GeP4SiZn2 [I-4, no. 82], Ge_Zn center, 2a site (0, 0, 0), most favorable growth conditions for the defect
functional: r2SCAN with HSE06 band edges
remark: further charges may be stable
ΔE_f(q = +2) with the Fermi energy at the VBM: -0.95 eV
ΔE_f(q = +1) with the Fermi energy at the VBM: 0.23 eV
ΔE_f(q = 0) with the Fermi energy at the VBM: 1.71 eV

Cu2CdGeSe2S2 [Fmm2], S on Se's site, in the growth that favours it most
functional: r2SCAN with HSE06 band edges
ΔE_f(q = 0) with the Fermi energy at the VBM: 0.01 eV

MgN2Ti [R-3m, no. 166], v_Ti center, at the allowed chemical potentials that minimize its formation energy
functional: r2SCAN with HSE06 band edges
remark: By its imaginary polar vibration the perfect crystal would distort at 0 K, and these numbers are for the undistorted form
ΔE_f(q = +2) with the Fermi energy at the VBM: 5.44 eV
ΔE_f(q = +1) with the Fermi energy at the VBM: 6.36 eV
ΔE_f(q = -4) with the Fermi energy at the VBM: 8.01 eV

Hf7O16Zr [P-1, no. 2], Zr_i center, at the allowed chemical potentials that minimize its formation energy
functional: r2SCAN with HSE06 band edges
remark: further charges may be stable
ΔE_f(q = +4) with the Fermi energy at the VBM: -9.85 eV
ΔE_f(q = +3) with the Fermi energy at the VBM: -6.90 eV
ΔE_f(q = +2) with the Fermi energy at the VBM: -3.30 eV
ΔE_f(q = +1) with the Fermi energy at the VBM: 0.76 eV
ΔE_f(q = 0) with the Fermi energy at the VBM: 5.14 eV

CuGaMg2S4 [I-42m, no. 121], Zn_Ga center, at the allowed chemical potentials that minimize its formation energy
functional: r2SCAN with HSE06 band edges
remark: further charges may be stable
ΔE_f(q = 0) with the Fermi energy at the VBM: 0.92 eV
ΔE_f(q = -1) with the Fermi energy at the VBM: 1.63 eV

GaLiO8W2 [P2/c, no. 13], H_i center, at the allowed chemical potentials that minimize its formation energy
functional: r2SCAN with HSE06 band edges
remark: further charges may be stable
ΔE_f(q = +1) with the Fermi energy at the VBM: -2.71 eV
ΔE_f(q = 0) with the Fermi energy at the VBM: 1.06 eV
ΔE_f(q = -1) with the Fermi energy at the VBM: 6.58 eV

Lu2O5Si [P2_1/c, no. 14], v_O center, Wyckoff position 4e (0.4, 0.7, 0.5), at the chemical potential limit most favorable to the defect
functional: r2SCAN with HSE06 band edges
remark: further charges may be stable
ΔE_f(q = +2) with the Fermi energy at the VBM: -5.44 eV
ΔE_f(q = +1) with the Fermi energy at the VBM: -1.60 eV
ΔE_f(q = 0) with the Fermi energy at the VBM: 1.35 eV

SSe3Sr4 [P4/mmm, no. 123], Sr_i center, at the allowed chemical potentials that minimize its formation energy
functional: r2SCAN+rVV10 with HSE06 band edges
remark: further charges may be stable
ΔE_f(q = +2) with the Fermi energy at the VBM: -1.24 eV